Calculated properties

[r2SCAN ΔSCF on r2SCAN+rVV10 geometries] amorphous Al2O3 bearing 7.2 fluorine atoms per square nanometer, surface F atom (bonded to Al, and to Ga of the adsorbate; 0.5 Å below the adsorbate-free surface's top heavy atom) beside reacted GaMe3 (split into C2H6Ga (on F) and CH3 (on Al)), coverage 0.90 × 10¹⁴ cm⁻² (remark: its lab check passed, but had no case like this; one small patch, and a learned potential made the glass; the surface is metastable, as it has a lower form; other products may be lower): F 1s binding energy (referenced to the vacuum level of the adsorbate-free surface, calibrated to one measured line) = 692.95 eV
[PBEsol ΔSCF on r2SCAN+rVV10 geometries] bare TiSi2 (001) substrate (C54 phase), F atom (bonded to Mo, and to Ti of the surface; one of 3 alike) of intact adsorbed MoF6, coverage 0.64 × 10¹⁴ cm⁻² (remark: its lab check passed, but had no case like this; the thin slab distorts; the surface is metastable, as it has a lower form; partly dissociated, with a bond stretched by over 18%; at best metastable, as a reacted form is lower; a bond of the surface opens): E_B(F 1s) (E_F = 0, calibrated to one experimental line) = 684.33 eV
[PBEsol ΔSCF on r2SCAN+rVV10 geometries] amorphous SiO2 bearing 4.1 silicon-bound CH3 groups per square nanometer, F atom (bonded to Si of the surface) of reacted ClF3 (split into ClF (with no bond to the surface), CH3F (with CH3 from the slab, with no bond to the surface) and F (on Si)), coverage 0.69 × 10¹⁴ cm⁻² (remark: its lab check passed, but had no case like this; one small patch, and a learned potential made the glass; other products may be lower): F 1s binding energy (referenced to the vacuum level of the adsorbate-free surface, calibrated to one measured line) = 692.21 eV
[PBEsol ΔSCF on r2SCAN+rVV10 geometries] pristine molybdenum (110) substrate, F atom (in F5W; bonded to W) of the adsorbed product of the step WF6 → WF5* + F*, coverage 0.89 × 10¹⁴ cm⁻² (remark: its lab check passed, but had no case like this; the product may have lower forms; a charge-transfer final state, so the main line may lie higher): E_B(F 1s) (E_F = 0, calibrated to one experimental line) = 683.29 eV
[r2SCAN ΔSCF on r2SCAN+rVV10 geometries] bare NiAl(110), F atom (bonded to W; F-W 1.88 Å) of intact adsorbed WF6, coverage 1.08 per nm² (remark: its lab check passed, but had no case like this; partly dissociated, with a bond stretched by over 18%; may be in another magnetic state; at best metastable, as a reacted form is lower): E_B(F 1s) (E_F = 0, calibrated to one experimental line) = 683.57 eV
[PBEsol ΔSCF on r2SCAN+rVV10 geometries] clean monoclinic HfO2(001) slab, F atom (bonded to 2 Hf of the surface) of reacted WF6 (split into F5OW (with O from the slab, on Hf) and F (on Hf)), coverage 0.95 × 10¹⁴ cm⁻² (remark: its lab check passed, but had no case like this; the surface is metastable, as it has a lower form; other products may be lower): F 1s binding energy (referenced to the vacuum level of the adsorbate-free surface, calibrated to one measured line) = 690.92 eV
[r2SCAN ΔSCF on r2SCAN+rVV10 geometries] fluorinated MgO(111), with 13.1 bridging F per nm², surface F atom (bonded to 3 Mg, and to Al of the adsorbate; 0.2 Å above the adsorbate-free surface's top heavy atom) beside intact adsorbed AlCl3, coverage 1.09 × 10¹⁴ cm⁻² (remark: its lab check passed, but had no case like this): F 1s binding energy (referenced to the vacuum level of the adsorbate-free surface, calibrated to one measured line) = 693.11 eV
[RPBE ΔSCF on r2SCAN+rVV10 geometries] clean (110) surface of RuAl, F atom (bonded to Mo) of intact adsorbed MoF6, coverage 1.00 × 10¹⁴ cm⁻² (remark: its lab check passed, but had no case like this; partly dissociated, with a bond stretched by over 18%; at best metastable, as a reacted form is lower): E_B(F 1s) (E_F = 0, calibrated to one experimental line) = 683.14 eV